Calculated properties

With HSE06+D3(BJ), we obtain for MgNbVO2F8 (Cm) a calculated electronic band gap of 4.8 eV.
With vdW-DF-cx, we obtain for CsMg4PAs2 (P4/mmm) (4.5 GPa) a calculated electronic band gap of 1.0 eV.